an AlCuIrNb(1 1 0) slab (No. 216) (8.7 Å thick film) was studied in r²SCAN, where its avg. NN distance rNN equals 2.570 Å, its film thickness (nucleus to nucleus) equals 6.587 Å and its shortest interatomic contact equals 2.502 Å.
ordered Ba₂Si₀.₅Ge₀.₅ (No. 166) was studied in SevenNet-l3i5 (machine-learned potential) (remark: without LO-TO splitting), where its maximum zone-center phonon frequency (no LO-TO splitting) equals 110 cm⁻¹.
Within HSE06, SnRu₄Ti₂Ge (No. 123) is found to have a calculated VBM–CBM gap of 0.75 eV.
Within PBEsol, the Rh_Ir defect in Ga₄CoIr₂ (No. 166) (sublattice concentration 1/8) is found to have a N(E) within ~0.4 eV of EF of 0.563 states/eV per atom.
Within PBEsol, an AlCuNiCo(1 1 0) slab (No. 216) (7.9 Å thick film) is found to have a calculated VBM–CBM gap of 0.00 eV.
Within r²SCAN, Cu substituting for Ca in Ca2Ga2O5 (Ima2) (1 in 8) is found to have a M_tot per cell of 1 μB and a max. atomic spin moment ms of 0.662 μB.
Within LDA, a Ga₂Au₄Y₃(0 1 0) slab (No. 12) (9.0 Å thick film) is found to have a N(E) within ~0.2 eV of EF of 0.648 states/eV per atom.
Within HSE06, a KBS₂(10-11) slab (No. 167) (10.7 Å thick film) is found to have an avg. NN distance rNN of 2.128 Å, a film thickness (nucleus to nucleus) of 10.42 Å and a shortest interatomic contact of 1.742 Å.